4H-SiC [P63mc], F on C's site next to Mg on Si's site, 4H polytype, charge 0, spin 1/2, on the hexagonal site of C and the quasi-cubic site of Si, about C1 symmetry, nucleus: Si with 4 C at 1.86 to 1.89 Å, 2.93 Å from the atom with the most spin | PBEsol on HSE06 geometries (remark: this charge is never the stable one; the isotropic part lacks core polarization) | A_iso(²⁹Si) -18.7 MHz | anisotropic HF interaction constant b for ²⁹Si (defined by A∥ = a + 2b) -1.59 MHz
silicon-I, Be in an interstitial position (Be_i), charge +1, spin 1/2, about D3d symmetry, nucleus: Si with 4 Si at 2.35 to 2.36 Å, 5.24 Å from the atom with the most spin, mean of 12 alike | r²SCAN on HSE06 geometries (remark: the isotropic part lacks core polarization) | A_iso(²⁹Si) -4.48 MHz | anisotropic HF interaction constant b for ²⁹Si (defined by A∥ = a + 2b) -0.67 MHz